clean monoclinic HfO2(-111) surface, one impact of a neutral 50 eV Kr atom, incidence along the normal, b = 1.69 Å to O at the top and b = 0.10 Å to Hf at depth 0.9 Å below the top, aimed 0.1 Å from the highest Hf atom, slab at 0 K by r2SCAN molecular dynamics (remark: one trajectory, not a mean) => E_kin of the remaining atoms at the final time step (467 fs) 11.64 eV, ΔE_pot at end of run (467 fs) 14.88 eV, energy lost to the surrounding solid (modeled as damping) by the end of the simulation at 467 fs 14.98 eV
bromine-terminated silicon (100) in the 2×1 reconstruction (one Br at each end of every dimer), one impact of a neutral 25 eV Br atom, 0° incidence, line of flight 0.93 Å from Br located 2.1 Å above the top and 0.70 Å from Si located at the top, surface temperature 0 K by r2SCAN molecular dynamics (remark: one trajectory, not a mean) => E_kin of the remaining atoms at the final time step (674 fs) 7.36 eV, ΔE_pot at end of run (674 fs) 7.43 eV, energy lost to the surrounding solid (modeled as damping) by the end of the simulation at 674 fs 9.97 eV
bare TiN(100) surface, one impact of a neutral 25 eV Kr atom, incident along the normal, aimed at a point 0.1 Å from the highest Ti atom, on a line that passes 0.10 Å from Ti 0.2 Å below the top and 0.10 Å from N 2.2 Å below the top, slab at 0 K by r2SCAN molecular dynamics (remark: one trajectory, not a mean) => E_kin of the remaining atoms at the final time step (399 fs) 3.95 eV, ΔE_pot at end of run (399 fs) 4.43 eV, energy lost to the surrounding solid (modeled as damping) by the end of the simulation at 399 fs 10.63 eV
clean (0001)-oriented ruthenium surface, one impact of a neutral 25 eV Ar atom, arriving at 90° to the surface plane, directed at a point 0.1 Å from the highest ruthenium atom, line of approach 0.10 Å from top Ru and 1.48 Å from Ru 2.0 Å down from the top, target at 0 K by r2SCAN molecular dynamics (remark: one trajectory, not a mean) => E_kin of the remaining atoms at the final time step (584 fs) 4.28 eV, ΔE_pot at end of run (584 fs) 5.79 eV, energy lost to the surrounding solid (modeled as damping) by the end of the simulation at 584 fs 8.09 eV